{"formula": "tetragonal ZnTi4As4Se(001) slab", "sg": "I4/mmm", "case": "slab thickness = 10.1 Å", "xc": "DFT-PBEsol", "mean nearest-neighbour (NN) spacing [Å]": 2.459, "z_max − z_min of the slab's atomic positions [Å]": 8.746, "separation of the closest pair of atoms [Å]": 2.414}
{"formula": "trigonal GeSSe", "sg": "P3m1", "case": "sheet, thickness of 2 layers", "xc": "PBE+D3(BJ)", "mean nearest-neighbour (NN) spacing [Å]": 2.478, "separation of the outermost nuclei along the surface normal [Å]": 8.754, "mean interlayer distance [Å]": 5.847}
{"formula": "Al2NP", "sg": "R3m", "case": "(11-20) surface, 3.4 Å film", "xc": "DFT-PBE", "mean nearest-neighbour (NN) spacing [Å]": 1.935, "z_max − z_min of the slab's atomic positions [Å]": 2.659, "separation of the closest pair of atoms [Å]": 1.810}
{"formula": "trigonal MgBrI", "sg": "P3m1", "case": "sheet, thickness of 3 layers", "xc": "PBE+D3(BJ)", "mean nearest-neighbour (NN) spacing [Å]": 2.773, "separation of the outermost nuclei along the surface normal [Å]": 16.27, "mean interlayer distance [Å]": 6.542}
{"formula": "rhombohedral NbSSe", "sg": "R3m", "case": "sheet, 1-layer slab", "xc": "PBE+D3(BJ)", "mean nearest-neighbour (NN) spacing [Å]": 2.512, "separation of the outermost nuclei along the surface normal [Å]": 3.243, "length of lattice vector a [Å]": 3.374}
{"formula": "Tl2SnCl6", "sg": "Fm-3m", "case": "(111) surface, 11.9 Å film", "xc": "DFT-PBE", "mean nearest-neighbour (NN) spacing [Å]": 2.663, "z_max − z_min of the slab's atomic positions [Å]": 8.838, "separation of the closest pair of atoms [Å]": 2.459}
{"formula": "hexagonal NbMnGe(10-10) slab", "sg": "P-62m", "case": "slab thickness = 11.0 Å", "xc": "DFT (LDA)", "mean nearest-neighbour (NN) spacing [Å]": 2.449, "z_max − z_min of the slab's atomic positions [Å]": 9.857, "separation of the closest pair of atoms [Å]": 2.335}
{"formula": "monoclinic CuTe2Br(010) slab", "sg": "P2_1/c", "case": "slab thickness = 7.2 Å", "xc": "DFT-PBE", "mean nearest-neighbour (NN) spacing [Å]": 2.511, "z_max − z_min of the slab's atomic positions [Å]": 6.580, "separation of the closest pair of atoms [Å]": 2.382}
{"formula": "monoclinic ordered Ga0.6Al0.4As0.4Sb0.6(010) slab", "sg": "Cm", "case": "slab thickness = 4.2 Å", "xc": "DFT-PBEsol", "mean nearest-neighbour (NN) spacing [Å]": 2.475, "z_max − z_min of the slab's atomic positions [Å]": 3.138, "separation of the closest pair of atoms [Å]": 2.399}
{"formula": "orthorhombic ordered In0.8Ga0.2As(100) slab", "sg": "Imm2", "case": "slab thickness = 6.5 Å", "xc": "DFT-PBE", "mean nearest-neighbour (NN) spacing [Å]": 2.599, "z_max − z_min of the slab's atomic positions [Å]": 4.902, "separation of the closest pair of atoms [Å]": 2.461}
{"formula": "trigonal CdSiS3", "sg": "P3m1", "case": "sheet, thickness of 2 layers", "xc": "PBE+D3(BJ)", "mean nearest-neighbour (NN) spacing [Å]": 2.418, "separation of the outermost nuclei along the surface normal [Å]": 15.47, "mean interlayer distance [Å]": 9.220}
{"formula": "rock-salt YBi", "sg": "Fm-3m", "case": "(001) surface, 6.3 Å film", "xc": "DFT-PBE", "mean nearest-neighbour (NN) spacing [Å]": 3.156, "z_max − z_min of the slab's atomic positions [Å]": 3.608, "separation of the closest pair of atoms [Å]": 3.156}